Simulation summary

* AgAu₂Pb [Cmc2₁, no. 36], ε_biax = -1.5% in the (100) plane: GGA-PBEsol volume 20.1 Å³ per atom
* Mg₂Cd₅STe₆ [Cm, no. 8], ε_[010] = -1%, uniaxial: PET-OMAD-S (machine-learned potential) volume 32.3 Å³ per atom
* WMg₆ [Fm3̄m, no. 225]: HSE06 volume 21.7 Å³ per atom
* C₈H₆N₂O₂Te₄ [P1̄, no. 2], ε_biax = -2% in the (010) plane: rVV10 volume 14.2 Å³ per atom